MgZnO2 (P4/mmm) / PW91 (remark: doubtful: it includes the strain energy of another functional's geometry) / enthalpy of mixing ΔH_mix from the Fm-3m end members MgO and ZnO: -7.225 meV atom⁻¹
FeCu (1 1 0) surface (P4/mmm), t_film = 7.0 Å / PBE / electronic density of states near the Fermi level (within about 0.2 eV): 0.794 states/eV per atom / near-EF spin polarization: -69.25 % / highest spin moment of any atom: 3.006 μ_B
ordered W0.6Mo0.4N (Cm) / LDA / electronic density of states near the Fermi level (within about 0.4 eV): 0.526 states/eV per atom
TiSnS4 (Cm) / PBE+D3(BJ) / electronic density of states near the Fermi level (within about 0.4 eV): 0.197 states/eV per atom
Sb2Se3 (antimony triselenide) (Pnma), freestanding sheet, 1-layer / PBE0@PBE / calculated bandgap energy: 1.99 eV; vs experiment: bulk Sb2Se3 (Pnma): band gap 1.2 eV (300 K)
HfZrGe2O8 (I-4m2) / HSE06 / calculated largest Eg near the Fermi energy: 6.005 eV / calculated E_gap (HOMO-LUMO): 6.005 eV
TaNbCN (0 1 0) surface (Cm), t_film = 4.5 Å / PBE / WF: 4.07 eV
Al2Cu, slab cut parallel to the (101) plane, ca. 8 Å thick / r²SCAN / WF: 4.53 eV
Ge2BiSbTe5 (Cm) / PBE / volume per atom: 33.1 Å3/atom
TaNbC (P3m1) / WC / electronic density of states near the Fermi level (within about 0.4 eV): 0.375 states/eV per atom
delta-Pd2Al3 / PBE / electronic density of states near the Fermi level (within about 0.4 eV): 0.246 states/eV per atom
AlGa2B3P6 (Cm) / PET-MAD-S 1.6+D3(BJ) (machine-learned potential) / volume per atom: 15.6 Å3/atom